First-principles data

Compound & Symmetry & Case & Theory & Remark & Result \\
\hline
BaLa$_{5}$Te$_{6}$ & P4/nmm & - & r²SCAN+rVV10 & - & ⟨γ⟩_Wulff 0.47 J/m^2; fractional area of the dominant set of symmetry-equivalent faces on the Wulff polyhedron 54 %; Wulff shape flatness 1.31; Wulff shape elongation 1; Wadell sphericity of the Wulff polyhedron 0.80; E$_{form}$ (5 nm NP) -1.706 eV/atom \\
Hg$_{2}$Pd$_{5}$Y & I4/mmm & face: (0 0 1) & DFT-r2SCAN & - & ⟨γ⟩_Wulff 1.11 J/m^2; fractional area of the dominant set of symmetry-equivalent faces on the Wulff polyhedron 40 %; Wulff shape flatness 1.12; Wulff shape elongation 1; Wadell sphericity of the Wulff polyhedron 0.94; E$_{form}$ (5 nm NP) -0.368 eV/atom \\
CsMo$_{35}$P$_{28}$Sb$_{14}$ & P$\bar{6}$ & - & r²SCAN+rVV10 & - & ⟨γ⟩_Wulff 0.38 J/m^2; fractional area of the dominant set of symmetry-equivalent faces on the Wulff polyhedron 85 %; Wulff shape flatness 10.53; Wulff shape elongation 1; Wadell sphericity of the Wulff polyhedron 0.43 \\
AsB$_{3}$Na & P$\bar{3}$m1 & - & DFT-r2SCAN & - & ⟨γ⟩_Wulff 0.54 J/m^2; fractional area of the dominant set of symmetry-equivalent faces on the Wulff polyhedron 73 %; Wulff shape flatness 5.89; Wulff shape elongation 1; Wadell sphericity of the Wulff polyhedron 0.56; E$_{form}$ (5 nm NP) -0.082 eV/atom \\
Ge$_{6}$NaNb$_{6}$Sb$_{6}$ & P4/nmm & - & r²SCAN+rVV10 & - & ⟨γ⟩_Wulff 0.54 J/m^2; fractional area of the dominant set of symmetry-equivalent faces on the Wulff polyhedron 76 %; Wulff shape flatness 6.17; Wulff shape elongation 1; Wadell sphericity of the Wulff polyhedron 0.57; E$_{form}$ (5 nm NP) -0.242 eV/atom \\
La3NTe & Cmcm & - & r²SCAN+rVV10 & with most of the surface rearranged & ⟨γ⟩_Wulff 0.82 J/m^2; fractional area of the dominant set of symmetry-equivalent faces on the Wulff polyhedron 31 %; Wulff shape flatness 1.03; Wulff shape elongation 1.11; Wadell sphericity of the Wulff polyhedron 0.95; E$_{form}$ (5 nm NP) -1.196 eV/atom \\
cubic Na$_{2}$O$_{4}$W & - & - & DFT-r2SCAN & - & ⟨γ⟩_Wulff 0.59 J/m^2; fractional area of the dominant set of symmetry-equivalent faces on the Wulff polyhedron 63 %; Wulff shape flatness 1; Wulff shape elongation 1; Wadell sphericity of the Wulff polyhedron 0.91; E$_{form}$ (5 nm NP) -2.275 eV/atom \\
Mg3BN3 & P63/mmc & - & DFT-r2SCAN & - & ⟨γ⟩_Wulff 1.39 J/m^2; fractional area of the dominant set of symmetry-equivalent faces on the Wulff polyhedron 49 %; Wulff shape flatness 1; Wulff shape elongation 2.09; Wadell sphericity of the Wulff polyhedron 0.89; E$_{form}$ (5 nm NP) -0.907 eV/atom \\
B$_{2}$C$_{4}$Ta$_{5}$ & P$\bar{6}$m2 & - & DFT-r2SCAN & - & ⟨γ⟩_Wulff 2.49 J/m^2; fractional area of the dominant set of symmetry-equivalent faces on the Wulff polyhedron 45 %; Wulff shape flatness 1; Wulff shape elongation 1.18; Wadell sphericity of the Wulff polyhedron 0.95; E$_{form}$ (5 nm NP) -0.484 eV/atom \\
CaFS & Cmce & - & DFT-r2SCAN & - & ⟨γ⟩_Wulff 0.55 J/m^2; fractional area of the dominant set of symmetry-equivalent faces on the Wulff polyhedron 62 %; Wulff shape flatness 1.11; Wulff shape elongation 1.01; Wadell sphericity of the Wulff polyhedron 0.93; E$_{form}$ (5 nm NP) -2.822 eV/atom \\
K$_{3}$Mo$_{4}$O$_{12}$ & R$\bar{3}$ & - & r²SCAN+U & - & ⟨γ⟩_Wulff 0.31 J/m^2; fractional area of the dominant set of symmetry-equivalent faces on the Wulff polyhedron 78 %; Wulff shape flatness 1 \\
Rb2ZnSiSe4 & I-42m & - & r²SCAN+rVV10 & - & ⟨γ⟩_Wulff 0.35 J/m^2; fractional area of the dominant set of symmetry-equivalent faces on the Wulff polyhedron 45 %; Wulff shape flatness 1; Wulff shape elongation 1.66; Wadell sphericity of the Wulff polyhedron 0.90; E$_{form}$ (5 nm NP) -0.961 eV/atom \\